[LAK on r2SCAN geometries] amorphous phase of In-Ga-Zn-O with 3:1:1 cation stoichiometry, In atom (bonded to 6 O; 3.12 Å from the defect) at interstitial H (charge -1; as a hydroxyl; nearest metals In at 2.7 Å, In at 2.8 Å, In at 2.9 Å, In at 3.0 Å and Zn at 3.1 Å) (remark: such values missed their lab check, which had only other elements; a learned potential made the glass; metals trap two of the electrons, and in HSE06 such forms are almost never as stable as charge +1; includes a lasting rearrangement of the glass): quadrupole coupling C_Q of ¹¹⁵In = 198 MHz
[CCSD(T)//ωB97X-D3(BJ)] the gas-phase ion-pair formation e⁻ + CoOF → CoO⁺ + F⁻ + e⁻ (remark: not checked against measurements; some of this molecule's thresholds have a large triples correction): thermochemical threshold energy at 0 K = 10.41 eV